{"formula": "(100) PbCs2F2Cl2 surface", "sg": "No. 139", "case": "d_slab = 7.3 Å", "xc": "N12-SX", "ionization energy [eV]": 5.69}
{"formula": "ZrSnS2Se2", "sg": "Pmn21", "case": "sheet, 1 layer", "xc": "rVV10", "ionization energy [eV]": 6.31}
{"formula": "(10-10) RhNaS2 surface", "sg": "No. 164", "case": "d_slab = 9.3 Å", "xc": "HSE12s", "ionization energy [eV]": 5.66}
{"formula": "Hf2S3Se", "sg": "No. 6", "case": "nanosheet, thickness of 3 layers", "xc": "r2SCAN+D3(BJ)", "ionization energy [eV]": 6.35}
{"formula": "(110) InZnCsP2 surface", "sg": "No. 12", "case": "d_slab = 11.9 Å", "xc": "r2SCAN+D3(BJ)-ATM", "ionization energy [eV]": 3.20}
{"formula": "(110) CuScSSe surface", "sg": "No. 12", "case": "d_slab = 10.7 Å", "xc": "TASK", "ionization energy [eV]": 5.32}
{"formula": "ScNaCs2H6", "case": "thin film exposing the (110) face, thickness of about 9 Å, with substitution of the outermost H by F", "xc": "r2SCAN meta-GGA", "ionization energy [eV]": 5.38}
{"formula": "(100) TlSe-type GaInTe2 surface", "case": "d_slab = 4.1 Å", "xc": "TM", "ionization energy [eV]": 5.09}
{"formula": "MoWS4", "sg": "No. 7", "case": "nanosheet, 1 monolayer", "xc": "MS-PBEl", "ionization energy [eV]": 5.79}
{"formula": "PrSF", "sg": "P4/nmm", "case": "(100) surface, 5.8 Å film", "xc": "HSEsol", "remark": "doubtful", "ionization energy [eV]": 5.81}
{"formula": "(001) MgSi2O5 surface", "sg": "No. 63", "case": "d_slab = 14.4 Å", "xc": "HSE06 hybrid DFT", "ionization energy [eV]": 8.44}
{"formula": "AlCl3 (aluminum chloride)", "sg": "No. 148", "case": "nanosheet, 1 monolayer", "xc": "HSE06+D3", "ionization energy [eV]": 8.90}
{"formula": "Rb2Co2NiS4", "sg": "Fmmm", "case": "(110) surface, 4.9 Å film", "xc": "vdW-DF2", "ionization energy [eV]": 3.21}
{"formula": "Sb2S2Te", "sg": "R-3m", "case": "sheet, 3 layers", "xc": "r2SCAN+D3(BJ)", "ionization energy [eV]": 5.89}
{"formula": "(010) Ag2BaTe2 surface", "sg": "No. 62", "case": "d_slab = 9.2 Å", "xc": "GGA-PBEsol", "ionization energy [eV]": 4.29}
{"formula": "W2Se3Te", "case": "S_Se (site 1 of 3) in a sheet, 16.7% S-doped", "xc": "mBEEF", "remark": "doubtful", "ionization energy [eV]": 5.50}
{"formula": "FrNa2AsS4", "sg": "I-42m", "case": "(100) surface, 10.8 Å film", "xc": "r2SCAN meta-GGA", "ionization energy [eV]": 5.68}
{"formula": "Be2HgZnTe4", "sg": "P3m1", "case": "(11-20) surface, 4.2 Å film", "xc": "r2SCAN meta-GGA", "ionization energy [eV]": 5.93}
{"formula": "Hg5Se3Te2", "sg": "Imm2", "case": "(100) surface, 8.9 Å film", "xc": "r2SCAN meta-GGA", "remark": "doubtful: the cells may differ in a second way, such as a distortion that only some of them made, so their differences needn't come from the stated change", "ionization energy [eV]": 5.36}
{"formula": "(11-20) BeNaP surface", "sg": "No. 187", "case": "d_slab = 3.7 Å", "xc": "mTASK", "ionization energy [eV]": 3.18}
{"formula": "Ca2NCl (calcium nitride chloride)", "sg": "No. 194", "case": "(11-20) surface plane, d_slab = 3.6 Å", "xc": "HISS", "ionization energy [eV]": 3.59}
{"formula": "(010) CdMg2Te3 surface", "sg": "No. 9", "case": "d_slab = 13.7 Å", "xc": "GGA-PBEsol", "ionization energy [eV]": 5.72}
{"formula": "SrAuP", "sg": "P-6m2", "case": "(11-20) surface, 8.6 Å film", "xc": "r2SCAN+SOC", "ionization energy [eV]": 3.58}
{"formula": "Si5C3", "sg": "P3m1", "case": "(11-20) surface, 6.3 Å film", "xc": "HSE03", "ionization energy [eV]": 4.77}
{"formula": "La2AsSb", "sg": "P4/mmm", "case": "(110) surface, 12.6 Å film", "xc": "HISS+SOC", "remark": "doubtful: this k-mesh is coarse for a metal", "ionization energy [eV]": 4.04}
{"formula": "(010) TlCs2As surface", "sg": "No. 11", "case": "d_slab = 7.5 Å", "xc": "r2SCAN meta-GGA", "ionization energy [eV]": 2.44}
{"formula": "(11-20) OsFrF6 surface", "sg": "No. 148", "case": "d_slab = 4.0 Å", "xc": "r2SCAN+D3(BJ)-ATM", "ionization energy [eV]": 7.08}
{"formula": "IrSbS", "sg": "Pca21", "case": "(100) surface, 6.0 Å film", "xc": "GGA-PBEsol", "ionization energy [eV]": 4.81}
{"formula": "GaSe2", "case": "I substituting for Se (2-fold site) in a sheet, 1 in 48", "xc": "vdW-DF2", "ionization energy [eV]": 5.06}
{"formula": "(100) Ag2TeS surface", "sg": "No. 36", "case": "d_slab = 4.4 Å", "xc": "r2SCAN meta-GGA", "ionization energy [eV]": 5.15}
{"formula": "TaMo3ReS10", "sg": "Cm", "case": "sheet, 1 layer", "xc": "r2SCAN+rVV10", "ionization energy [eV]": 5.46}
{"formula": "Sn2TeS6", "sg": "P-31m", "case": "sheet, 1 layer", "xc": "HSE06+D3", "ionization energy [eV]": 6.50}